Calculations on H interstitial at the 1/2⟨111⟩ edge dislocation in Mo (space group Im-3m) (b = 1/2⟨111⟩, line direction ⟨112⟩, slip plane (110), defect spacing of 7.7 Å along the line) with RPBE on PBEsol geometries (remark: the same calculation in r2SCAN missed its lab check in other metals) yield a binding energy to the dislocation (positive if they attract) of 0.69 eV.

Calculations on P42/nmc ZrO2 with 6.25 cation% Ge layered plane by plane into adjacent cation planes normal to the polar phase's b-axis (variable-cell relaxation to zero stress, Zr30Ge2O64 supercell) with r2SCAN+rVV10 (remark: this method missed its lab check) yield a mean static permittivity (at fixed strain) of 35.7, a lowest principal static permittivity (at fixed strain) of 20.3, a middle principal static permittivity (at fixed strain) of 41.5 and a highest principal static permittivity (at fixed strain) of 45.4.

With r2SCAN+rVV10//rev-vdW-DF2, we obtain for the splitting of surface-bound RhCl into adsorbed rhodium and chlorine atoms on Rh(211) (remark: this method puts whole depositions too far uphill; the slab's lower magnetic state isn't used) a reaction energy (each species adsorbed separately) of 0.00 eV.

Calculations on a Ga atom (bonded to 5 O; 3.95 Å from the defect) at an O vacancy (charge +2; the missing O was bonded to 1 Ga and 2 Zn; nearest metals Zn at 2.2 Å, Ga at 2.5 Å, Zn at 2.8 Å, Ga at 3.1 Å and Ga at 3.5 Å) in amorphous InGaZnO4 with r²SCAN (remark: such values missed their lab check; a learned potential made the glass) yield a quadrupole coupling C_Q of ⁷¹Ga of 24.4 MHz and a field-gradient asymmetry η of 0.45.

Calculations on a C atom (in a molecule with no bond to the surface; bonded to H, 2 C and Zr; one of 5 alike) of intact adsorbed ZrCp(NMe2)3 on amorphous SiO2 with 4.1 Si-CH3 groups/nm² (surface coverage 0.69 nm⁻²) with r2SCAN on r2SCAN+rVV10 geometries (remark: one small patch, and a learned potential made the glass) yield a Bader charge of C (ground state) of -0.11 e, a Bader charge of C (with the core hole, counting its charge) of -1.28 e, an adsorbate's gain of Bader electrons with the core hole (which overstates the charge transfer) of 0.05 and a range of the initial-state C 1s shifts over the like atoms (highest less lowest) of 0.06 eV.

With r2SCAN + Landauer transport, we obtain for Al at the symmetric tilt GB in hcp Ru with boundary plane (11-21) and tilt axis [1-100] (solute in place of Ru, solute density per area 2.39 nm⁻²) (remark: this method missed its lab check on pure metals' clean boundaries; may not be converged) a specific resistance added to the clean boundary's of 0.138 fΩ m², a specific resistance of 0.535 fΩ m², a mean electron reflection probability of 45.6 % and a Landauer conductance per area of 0.8529 ×10¹⁵ S/m².

Calculations on a free-standing (101) film of 5 cation layers cut from tetragonal (P42/nmc) ZrO2 (indexed on a 3.6 × 3.6 × 5.2 Å cell, with 3 NH3 taken up on each face per 45 Å² cell) with PBEsol on r2SCAN+rVV10 geometries (remark: not checked against measurements) yield an energy of the crystal that it was cut from relative to the bulk monoclinic (P21/c) phase of 78.7 meV per cation.

With rev-vdW-DF2, we obtain for CH3O-covered Al-terminated θ-CuAl2(001) (supercell area of 1.46 nm²) (remark: not checked against measurements; the surface itself rearranges; may be far too high, as forms that rebuild the surface were set aside) a mean formation energy per adsorbate (9.6 per nm², against CH4(g), H2O(g) and H2(g)) of -0.19 eV and a mean formation energy per adsorbate (10.9 per nm², against CH4(g), H2O(g) and H2(g)) of -0.07 eV.

With r2SCAN+rVV10, we obtain for a free-standing (010) film of 2 cation layers cut from monoclinic (P21/c) HfO2 (bare) (remark: not checked against measurements; it may have no barrier to the lower form; only metastable) an effective coordination number in cation layer 1 (counted from the surface, mean of both faces) of 4.9.

With HSE06-D3//r2SCAN+rVV10, we obtain for SiCl4 adsorbate on a bare germanium (100) substrate, p(2×2) buckled-dimer surface (undissociated, 0.78 molecules/nm²) (remark: the same calculation in r2SCAN+rVV10 missed its lab check; at best metastable, as a reacted form is lower in r2SCAN+rVV10) an adsorption energy (negative if bound) of -0.63 eV.

With r²SCAN, we obtain for lithium on a hafnium site at an I2-type (0001) stacking fault in Hf (space group P63/mmc) (remark: not checked against measurements) a segregation energy (on the site nearest the fault plane, negative if bound) of -0.092 eV.

Calculations on Y-doped wurtzite Ga0.75Sc0.25N with Y on 4.17% of cation sites (zero stress, one Ga34Sc12Y2N48 special quasirandom structure (SQS), single-domain) with PBEsol (remark: not checked against measurements) yield a piezoelectric constant e33 of 1.69 C/m², a piezoelectric constant e31 of -0.53 C/m², a piezoelectric constant e15 of -0.28 C/m² and a piezoelectric constant e31,f of a clamped film of -1.38 C/m².

With HSE06 ΔSCF on r2SCAN+rVV10 geometries, we obtain for an As atom (bonded to 3 Cl) of gaseous arsenic trichloride (AsCl3) (gas phase, single molecule) (remark: its lab check passed, but lacked some of these elements; its calibration, in a metal, may not carry over) a core-level As 3d5/2 binding energy (from the vacuum level, calibrated to one measured line) of 51.60 eV.

Calculations on migration of the Pt interstitial in ordered Hf0.5Zr0.5O2 (space group Pc) (an ordered alloy, path: the lowest for long-range travel along one line, charge 0) with r²SCAN (remark: a rival form or path lies close; not checked against measurements) yield a lowest principal value of the saddle's elastic dipole less the ground state's orientation average (positive if it expands the crystal) of -12.9 eV, a middle principal value of the saddle's elastic dipole less the ground state's orientation average (positive if it expands the crystal) of 0.1 eV and a highest principal value of the saddle's elastic dipole less the ground state's orientation average (positive if it expands the crystal) of 14.4 eV.

Calculations on the gas-phase dissociative electron attachment e⁻ + VCl3(NHMe) → VCl3 + NHMe⁻ with PBE0-D3(BJ)//ωB97X-D3(BJ) (remark: not checked against measurements) yield a thermochemical threshold energy at 0 K of 2.50 eV.

Calculations on gaseous Ta(NtBu)(NEtMe)2 (name: (tert-butylimido)bis(ethylmethylamido)tantalum) with r2SCAN-D4//ωB97X-D3(BJ) (remark: not checked against measurements) yield a vertical ionization energy of 6.29 eV, an adiabatic ionization energy (the cation is rearranged) of 5.55 eV, a vertical electron affinity of 0.32 eV, an adiabatic electron affinity of 0.43 eV and an anion vertical detachment energy of 0.45 eV.